DFT results

PBEsol+U run on (10-10) MnK2GeF6 surface in R-3, No. 148, 7.0-Å-thick slab finished: maximum atom-resolved spin moment = 4.656 Bohr magnetons
PBEsol run on (001) FeSc4Te surface in C2/c, No. 15, 10.1-Å-thick slab finished: surface energy σ = 1.39 J m-2
HSE06 run on Ru5CrV6 in Immm, No. 71 finished: calculated VBM–CBM gap = 0.00 eV
PBEsol run on Sc5RhGa4 in P4/mmm, (110) surface, 7.0 Å film finished: WF = 3.97 eV
PBEsol run on Sr2CaP4 in Fdd2, (010) surface, 4.3 Å film finished: calculated VBM–CBM gap = 1.38 eV
r2SCAN+SOC run on (101) AuIr2Si2 surface in I4/mmm, No. 139, 6.9-Å-thick slab (remark: doubtful: it includes the strain energy of another functional's geometry) finished: surface energy σ = 2.08 J m-2
r2SCAN run on HfAuAl in P-62m, (10-10) surface, 11.7 Å film finished: WF = 3.95 eV
PBEsol run on RuFe2CrNb2 in C2/m, No. 12 finished: magnetic moment per atom = 0.17 μB per atom
PET-OMat-S (machine-learned potential) run on Sr3CaPd4Cu2Ge6 in Cm finished: G_VRH = 26.09 GPa, E_Hill = 68.83 GPa, maximum phonon frequency at Γ (simulation cell) = 220.8 cm-1, mixing energy relative to Ca2Pd2CuGe3 and Sr2Pd2CuGe3 in the Amm2 structure = 0.056 meV/atom, Poisson's ratio ν_H in the Hill approximation = 0.319, aggregate compressional wave velocity V_P = 3.929 km s⁻¹
HISS+SOC run on Sr10Si10O in C2/m finished: DOS near E_F (about ±0.4 eV) = 0.218 states/eV per atom
PBEsol run on AlGa2Co3 in P4/mmm, No. 123, neutral cobalt-on-aluminum antisite defect, 24-site supercell finished: mean outward displacement of first-shell atoms from the defect site = -0.011 Å, largest host-atom relaxation distance = 0.035 Å
r2SCAN run on NaAcTe2 in R-3m, neutral Ac interstitial, 28-atom cell, from the pure elements (remark: doubtful: a label or description may not fit the structure that was computed) finished: formation enthalpy = 0.91 eV